When As on Ge's site next to S on Ge's site in diamond-cubic Ge (Fd-3m) (at the measured lattice, charge +1, atom: Ge with 1 S at 2.37 Å and 3 Ge at 2.43 to 2.47 Å, 2.4 Å from the defect) is calculated with HSE06 ΔSCF on r2SCAN geometries (remark: such values missed their lab check; one k-point can split like atoms by about 0.3 eV), the Ge 2p core-level shift (CLS) referenced to the ideal bulk crystal is 0.82 eV.

We ran r2SCAN ΔSCF on HSE06 geometries on a Ge atom (bonded to 4 Si at 2.41 to 2.70 Å; 2.1 Å from the defect's centre; 7.4 Å into the Si0.75Ge0.25 from the interface) at a Ge vacancy (charge -2; 6.3 Å into the Si0.75Ge0.25 from the interface) in a stack of SiO2/Si0.75Ge0.25(001) system with the in-plane lattice parameter fixed to that of Si (remark: atoms' shifts narrowly missed their lab check; one small model of the interface; the alloy is an ordered stand-in) and found that its Ge 2p core-level shift (CLS) from the mean binding energy inside the Si0.75Ge0.25 in the absence of the defect is -1.09 eV.

When a Ge atom (bonded to 1 Si at 2.42 Å and 2 Ge at 2.45 to 2.60 Å; 2.0 Å from the defect's centre; 4.9 Å into the Si0.5Ge0.5 from the interface) at a Si vacancy (charge 0; 3.5 Å into the Si0.5Ge0.5 from the interface) in a stack of fully strained Si0.5Ge0.5 on Si(001) is calculated with HSE06 ΔSCF (remark: atoms' shifts narrowly missed their lab check; one small model of the interface), the Ge 2p chemical shift relative to the same atom in the absence of the defect is -0.05 eV.

When a Ge atom (bonded to 1 F at 1.75 Å, 1 Si at 2.45 Å and 2 Ge at 2.47 to 2.50 Å; bonded to the added F; 0.5 Å into the Si0.25Ge0.75 from the interface) at a Ge dangling bond (backed by two Ge and one Si) with added F (charge 0; 0.2 Å into the amorphous SiO2 from the interface) in a stack of SiO2 film on a relaxed Si0.25Ge0.75(001) substrate is calculated with r2SCAN ΔSCF on HSE06 geometries (remark: atoms' shifts narrowly missed their lab check; one small model of the interface; the alloy is an ordered stand-in), the Ge 2p core-level shift (CLS) from the mean binding energy inside the Si0.25Ge0.75 in the absence of the defect is 0.80 eV.